DFT results

| formula | symmetry | theory | result |
|---|---|---|---|
| CaPd2In | Fm-3m | r2SCAN | atomic volume 19.0 A^3/atom |
| 1T-PtSe2 | P-3m1 | anisotropic Eliashberg theory in PBEsol | Tc (aniso. Eliashberg) 0.0 K |
| PdTa2Se4 | R-3m | the learned potential PET-MAD, at its own relaxed structure and not DFT's | volume from machine-learning force field relaxation without DFT refinement 21.50 A^3/atom; MLIP formation energy of the MLIP-relaxed structure -0.718 eV/atom; E_hull (ML potential only, no DFT relaxation) 119 meV/atom |
| LaNi2Rh2Si | Cmmm | PBEsol, harmonic | lowest Γ-point optical phonon frequency (PBEsol, negative if imaginary) 90 1/cm; highest Γ-point phonon frequency without LO-TO splitting (PBEsol) 369 1/cm; lowest cell-doubling zone-boundary phonon frequency from PBEsol (imaginary frequencies given as negative) 27 1/cm; PBEsol frequency of the most unstable phonon mode (negative, or 0 if no mode is unstable) 0 1/cm; maximum lattice vibrational frequency at the PBEsol level 399 1/cm; average phonon frequency (PBEsol) 177 1/cm |